YRhZn11 [C2/m, monoclinic] by r2SCAN → resistivity × MFP, worst axis 17.8 ×10⁻¹⁶ Ω m²
Zr3NiIr2Zn2Al [Amm2, orthorhombic] by r2SCAN → resistivity × MFP, worst axis 24.1 ×10⁻¹⁶ Ω m²
Pd8Al2Se [P4/mmm, tetragonal] by r2SCAN → resistivity × MFP, worst axis 34.1 ×10⁻¹⁶ Ω m²
CaPd2Al [R-3m] by r2SCAN → resistivity × MFP, worst axis 17.5 ×10⁻¹⁶ Ω m²
Sr2Pd4CuSi3 [P-4m2] by r2SCAN → resistivity × MFP, worst axis 25.4 ×10⁻¹⁶ Ω m²
YW3B4 [Pmm2, orthorhombic] by r2SCAN → resistivity × MFP, worst axis 30.7 ×10⁻¹⁶ Ω m²
ScFeP [P21/m, monoclinic] by r2SCAN → resistivity × MFP, worst axis 60.2 ×10⁻¹⁶ Ω m², current spin polarization -45 %
Fe3CoAs8 [P2/m, monoclinic] by r2SCAN → resistivity × MFP, worst axis 307 ×10⁻¹⁶ Ω m², current spin polarization 20 %